LiTm2PS2 (P-3m1), (01-12) surface, against: TiO2
functional: r2SCAN meta-GGA
remark: 4f levels left out
semilocal ionisation energy: 4.68 eV
semilocal electron affinity: 3.75 eV

Hf3Si2As4 (Pmmn)
functional: r2SCAN meta-GGA
density: 9.18 g/cm³
energy above competing phases: 5 meV/atom
cohesive energy: 5.22 eV/atom
states at Fermi level: 0.26 per eV per atom